Calculated properties

one-shot HSE06 on r2SCAN+rVV10 orbitals and geometries run on free-standing wurtzite (P6_3mc) ZnO(0001) slab with 7 cation layers, 2×2 cell, with 2 × (OH⁻ added on the positive face and H⁺ added on the negative face), doped with 1 Ga for Zn and 1 N for O per 36 Å² cell, dopants in the outermost cation layer at the polarization's positive face (remark: the same calculation in r2SCAN+rVV10 missed its lab check) finished: segregation energy from the film's middle (negative if favorable) = -0.375 eV per Ga
PBEsol on r2SCAN+rVV10 geometries run on unsupported 6-cation-layer (001) slab cleaved from ferroelectric o-ZrO2 (Pca21), P ∥ c, 1×2 supercell of area 53 Å², 2 OH⁻/H⁺ adsorbate pairs on the +/− polar faces, 2 Ga on Zr sites plus 1 V_O, dopants in the first cation layer at the − face (remark: the same calculation in r2SCAN+rVV10 missed its lab check; the doped film is only metastable with the dopants in the middle; includes a rearrangement of a face with the dopants in the middle) finished: segregation energy from the film's middle (negative if favorable) = -0.711 eV per Ga